First-principles data

DFT (r2SCAN) run on La4SeS3O4 [Cm] finished: electron band mass = 0.56 m₀
DFT (PBEsol) run on Sn2Ni3CoY4 [Cm], biaxially strained by -1.5% in the (010) plane finished: electronic density of states near the Fermi level (within about 0.2 eV) = 0.681 states/eV per atom, strain energy per atom = 4.021 meV per atom, avg. in-plane stress (+ = tension) = -2.209 GPa
rev-vdW-DF2 run on NbMoAlC [P-3m1] finished: electronic density of states near the Fermi level (within about 0.2 eV) = 0.392 states/eV per atom
SCAN run on ordered K2Na0.5Li0.5BP2 [Cm] finished: harmonic mean of the directional hole effective masses = 1.166 m₀, median optical transition energy = 4.589 eV
LAK run on Zn2CdTe3 [Cmc21] (remark: doubtful: it includes the strain energy of another functional's geometry) finished: ΔH_f = -0.59 eV atom⁻¹
r²SCAN+D3(BJ)-ATM run on Zr3Sr2O8 [C2/m], at a pressure of 8 GPa finished: harmonic mean of the directional hole effective masses = 2.014 m₀
DFT (r2SCAN) run on CaCu2O3 [Pmmn], +1.5% uniaxial strain along [100] finished: calculated E_g = 0.00 eV
hybrid DFT (HSE06) run on Li7Nb [Fm-3m] (remark: without LO-TO splitting) finished: highest-frequency Γ mode without LO–TO splitting = 360 cm⁻¹
DFT (LDA) run on Pb4Ni4Y3 [Immm] finished: electronic density of states near the Fermi level (within about 0.4 eV) = 0.739 states/eV per atom
DFT (r2SCAN) run on Pb4GeS4Se [R3m], on the lattice of Sn4GeS4Se finished: mean NN distance = 2.827 Å, ⟨d_NN⟩ (Pb site, 6-fold coordination) = 2.970 Å
HSEsol run on CuPt5 [P-62m], [0001]–[1-100] shear strain: +1.8% finished: electronic density of states near the Fermi level (within about 0.2 eV) = 1.170 states/eV per atom, strain energy per atom = 0.598 meV per atom, σ_shear = 0.679 GPa
MACE-MPA-0 (machine-learned potential) run on MgLa2SiO6 [R-3] finished: isotropic shear modulus μ (Hill approximation) = 87.98 GPa, VRH Young's modulus = 225.1 GPa, elastic stiffness constant C11 = 283.3 GPa, elastic stiffness constant C12 = 124.3 GPa, elastic stiffness constant C13 = 96.74 GPa, elastic stiffness constant C33 = 328.1 GPa